First-principles data

| Crystal | Method | Result |
|---|---|---|
| Sc3Si5 on Si, doped to 3 × 10²⁰ cm⁻³ | PBEsol | ideal work of adhesion 2.73 J/m2 |
| TiC on 1.2 nm HfO2 and 0.4 nm SiO2, oxygen plane with 3 C, contact plane with 2 Hf and 2 Ta | PBEsol | ideal work of adhesion 9.19 J/m2 |
| Pt on H on GaAs(110) | PBEsol | ideal work of adhesion 3.00 J/m2 |
| Ag Σ11(113) with Be and Y | PBE | ideal work of adhesion 1.59 J/m2; grain boundary expansion 0.850 Å |